DFT results

Mo₃Rh₂Cu₃ (Amm2) was studied in PET-MAD-S 1.6 (machine-learned potential) (remark: doubtful: it relaxed to a cell whose proportions differ from the given one's by over 8%), where its volume equals 13.8 Å³/atom.